Computed values

Compound; Space group; Theory; Remark; Alloy formation enthalpy from the I-4m2 parent compounds ScTaO4 and LaTaO4 [meV/atom]
lanthanum scandium tantalum oxide (LaScTa2O8); #21; AM05; doubtful: the cell and its end members may not have kept one structure; 9.383